Simulation summary

* C13H7Cl2N2O2 (P-1): r2SCAN+rVV10 electron effective mass me* along the b direction 3.8 m0
* francium potassium fluoride FrKF₄ (C2/c, No. 15): r2SCAN nearest-neighbour spacing d(F–F) 1.97 angstrom, dNN(K–F) 2.68 angstrom, dNN(Fr–F) 3.01 angstrom